First-principles data

WC run on TaZn2 (Fd-3m, No. 227) (remark: doubtful: it includes the strain energy of another functional's geometry) finished: E_f = -0.1 eV atom⁻¹
HSE06 run on GdIn2 (P6/mmm, No. 191) finished: DOS near EF (about ±0.2 eV) = 0.360 states/eV per atom, spin polarization P close to the Fermi level = -28.87 %, largest on-site spin moment = 6.981 μB
HSE06+D3 run on AsNS2F6 (C2/m, No. 12) finished: theoretical band gap = 3.6 eV
PET-OMat-S (machine-learned potential) run on CoNiRhSe4 (Cm, No. 8) finished: bulk modulus K = 85 GPa
PBEsol run on ZnSiSbP (I212121, No. 24) finished: theoretical smallest direct gap = 0.351 eV
r²SCAN run on Ba2SrPbS4 (P2/m, No. 10), in the unit cell of Ba2SrCaS4 finished: mean NN distance = 3.047 Å, avg. NN distance at the Pb site (6 neighbors) = 3.028 Å
r²SCAN run on VMoNi8 (P4/m) finished: cell parameter a = 5.631 Å, unit-cell parameter c = 3.486 Å, crystal density = 9.259 g/cm^3, mean NN distance = 2.474 Å
HSE06 run on ScBiO4 (Cmmm, No. 65) finished: d_max from O to its first coordination shell = 2.138 Å
vdW-DF-cx run on MgSc2HfO6 (P-6m2, No. 187) finished: mh* (harmonic average over directions) = 1.117 mₑ
CAM-B3LYP+SOC run on CdPb3Zn4Se8 (P3m1, No. 156), in the unit cell of CdHg3Zn4Se8 finished: theoretical smallest direct gap = 3.417 eV
PBEsol run on Sc3HfZn4 (P4/mmm, No. 123) finished: bulk modulus K = 93 GPa
PBEsol+D3(BJ) run on wurtzite cadmium sulphide finished: mh* (harmonic average over directions) = 0.302 mₑ; vs measured: hole mass 0.8 m_e (300 K)
LDA run on LiBa2O6I (Fm-3m, No. 225) finished: polycrystalline Poisson's ratio ν (Hill average) = 0.256, longitudinal acoustic velocity (polycrystalline average) = 5.398 km/s, vt (polycrystal) = 3.090 km/s, Debye temperature ΘD from the average sound velocity = 432.4 K
PBEsol run on Ag2SiSeTe2 (Cmc21, No. 36), ε_biax = -1.6% in the (100) plane finished: mh* (harmonic average over directions) = 0.496 mₑ, strain energy per atom = 2.998 meV atom⁻¹, mean in-plane stress (negative in compression) = -1.067 GPa
SevenNet-l3i5 (machine-learned potential) run on MgZn5S5Se (P3m1, No. 156) finished: atomic volume = 21 Å3/atom
PBEsol run on CdHfF6 (P3, No. 143) finished: E_f = -3.1 eV atom⁻¹